According to r²SCAN, Tb₂Co₃Ge₅(101) [Ibam, no. 72] has a surface energy σ of 1.2 J/m^2.
At the r²SCAN level, Cu₂BeSiS₄(001) [I-42m, no. 121] shows a surface energy σ of 0.7 J/m^2.
At the r²SCAN level, CeMo₂Si₂C(103) [P4/mmm, no. 123] shows a surface energy σ of 1.9 J/m^2.
According to r2SCAN+rVV10, defect chalcopyrite cadmium gallium telluride(100) has a surface energy σ of 0.5 J/m^2.
At the r²SCAN level, the (10-12) surface of SmMn6Sn4Ge2 [P6/mmm] shows a surface energy σ of 1.1 J/m^2.
According to r²SCAN, PaPb₃(211) [Pm-3m, no. 221] has a surface energy σ of 0.7 J/m^2.
According to r²SCAN, Zr₃Si₂(301) [P4/mbm, no. 127] has a surface energy σ of 2.2 J/m^2.
At the r²SCAN level, LiY₂AlO(001) [P4/mmm, no. 123] shows a surface energy σ of 1.3 J/m^2.
At the r²SCAN level, Hg₃GeO₄(011) [P1, no. 1] shows a surface energy σ of 0.2 J/m^2.
At the r²SCAN level, ZrMoSi(102) [Pnma, no. 62] shows a surface energy σ of 2.6 J/m^2.
At the r²SCAN level, the (010) surface of Co2GeAs [P21/c] (no spin) shows a surface energy σ of 1.8 J/m^2.
At the r²SCAN level, Sc₅O(201) [C2/c, no. 15] shows a surface energy σ of 1.3 J/m^2.
At the r2SCAN+rVV10 level, orthorhombic barium diiodide(101) shows a surface energy σ of 0.3 J/m^2.
At the r²SCAN level, Sc₇Si₂Te₂(051) [Imm2, no. 44] shows a surface energy σ of 1.0 J/m^2.
According to r2SCAN+rVV10, TlLaSe₂(0001) [R-3m, no. 166] (remark: may be polar) has a surface energy σ of 0.8 J/m^2.
According to r²SCAN, the (331) surface of Ga4As3P [P-43m] (remark: may be polar) has a surface energy σ of 1.0 J/m^2.